Q: What does r2SCAN give for tetragonal chromium tantalate (CrTaO4) (I41md) (remark: without scattering by spins)?
A: The lattice thermal conductivity κa at room temperature from r2SCAN BTE calculations is 14.69 W m-1 K-1, the lattice contribution to the thermal conductivity along b at room temperature (Boltzmann transport, r2SCAN meta-GGA) is 14.69 W m-1 K-1, the c-axis κ_lat at room temperature from first-principles Boltzmann transport (r²SCAN) is 16.88 W m-1 K-1, the isotopically pure average lattice thermal conductivity at room temperature (r2SCAN, BTE) is 15.46 W m-1 K-1 and the r2SCAN phonon thermal conductivity κph in the direction of best heat conduction at room temperature is 16.88 W m-1 K-1.

Q: What does r²SCAN+rVV10 give for monoclinic Ca2P2Se6 (P21/c)?
A: The lattice thermal conductivity κa at room temperature from r2SCAN BTE calculations is 1.18 W m-1 K-1, the lattice contribution to the thermal conductivity along b at room temperature (Boltzmann transport, r2SCAN meta-GGA) is 1.24 W m-1 K-1, the c-axis κ_lat at room temperature from first-principles Boltzmann transport (r²SCAN) is 1.13 W m-1 K-1, the Λ50 at room temperature (phonon BTE, r2SCAN) is 22.0 nm, the isotopically pure average lattice thermal conductivity at room temperature (r2SCAN, BTE) is 1.15 W m-1 K-1 and the four-phonon contribution to the total scattering rate of heat-carrying phonons at room temperature (BTE, r2SCAN) is 10.8 %.

Q: What does r2SCAN give for chalcopyrite BeSiAs2 (I-42d)?
A: The lattice thermal conductivity κa at room temperature from r2SCAN BTE calculations is 123.45 W m-1 K-1, the lattice contribution to the thermal conductivity along b at room temperature (Boltzmann transport, r2SCAN meta-GGA) is 123.45 W m-1 K-1, the c-axis κ_lat at room temperature from first-principles Boltzmann transport (r²SCAN) is 124.75 W m-1 K-1, the Λ50 at room temperature (phonon BTE, r2SCAN) is 383.6 nm, the isotopically pure average lattice thermal conductivity at room temperature (r2SCAN, BTE) is 125.09 W m-1 K-1 and the four-phonon contribution to the total scattering rate of heat-carrying phonons at room temperature (BTE, r2SCAN) is 13.9 %.

Q: What does r2SCAN give for cubic magnesium sulfide (MgS) (F-43m)?
A: The lattice thermal conductivity κa at room temperature from r2SCAN BTE calculations is 43.36 W m-1 K-1, the lattice contribution to the thermal conductivity along b at room temperature (Boltzmann transport, r2SCAN meta-GGA) is 43.36 W m-1 K-1, the c-axis κ_lat at room temperature from first-principles Boltzmann transport (r²SCAN) is 43.36 W m-1 K-1, the Λ50 at room temperature (phonon BTE, r2SCAN) is 66.2 nm, the isotopically pure average lattice thermal conductivity at room temperature (r2SCAN, BTE) is 46.05 W m-1 K-1 and the four-phonon contribution to the total scattering rate of heat-carrying phonons at room temperature (BTE, r2SCAN) is 11.7 %.